[LDA] Al2InAs2Sb [Imm2], aluminum-site lead (next to 4 As), 1-in-10 replacement (remark: doubtful): cell spin magnetic moment = 0.000 Bohr magnetons, largest local magnetic moment (spin contribution) = 0.000 Bohr magnetons